Simulation summary

compound & space group & method & density [g/cm³] & energy above competing phases [meV/atom] & cohesive energy [eV/atom] \\
\hline
Cu1 Ge4 O12 Y2 & No. 2 & r2SCAN meta-GGA & 4.79 & 25 & 5.53 \\